DFT results

At the r2SCAN level, the (10-10) surface of ScNb2B6 [P6/mmm] (9.3 Å film) shows a N(E) within ~0.2 eV of EF of 0.311 states/eV per atom.
At the PBEsol level, a Fe atom occupying a Co lattice site (Fe_Co) in Heusler TiCo2Al (substitution level 1/16) shows a lattice constant a of 5.758 Å, a doped-site bond distance d_avg, averaged over the 8 nearest neighbours of 2.486 Å and a volume change per atom of -0.179 %.
At the SevenNet-0 (machine-learned potential) level, Pb4SO7 [R3] shows a mean atomic volume of 15.5 Å^3/atom.
According to DD-r2SCANH, a neutral Mg vacancy (site 2 of 2) in Mg2Zn3SSe4 [R3m] (40-atom cell) has a calculated largest energy gap near the Fermi level of 2.031 eV, a calculated energy gap between occupied and unoccupied states of 0.428 eV, a total magnetization of the cell of 2 μ_B and a maximum local spin moment of 0.360 μ_B.
According to rev-vdW-DF2, scandium(III) sulfide (Sc2S3) [P-3m1] has a mean atomic volume of 21.3 Å^3/atom.
At the PBEsol level, the (110) facet of Sc-Ag-Zn compound ScAgZn2 [F-43m] (9.0 Å thick layer) shows a N(E) within ~0.2 eV of EF of 0.528 states/eV per atom.
According to r2SCAN+D3(BJ), a two-dimensional structure of cadmium chloride (CdCl2) [R-3m] (5 monolayers) (remark: doubtful) has a direction-averaged hole mass mh (harmonic mean) of 4.646 mₑ.
At the PBEsol level, the (010) facet of barium strontium oxide (BaSr4O5) [C2/m] (5.5 Å thick layer) shows an electron affinity (EA) of 1.65 eV.